Calculated properties

At the GGA-PBEsol level, Al diffusion along the Σ11 (113)[1-10] symmetric tilt grain boundary in fcc Rh (remark: the same calculation in r2SCAN missed its lab check) shows a segregation energy from its most stable site in bulk Rh (negative if bound) of -0.13 eV.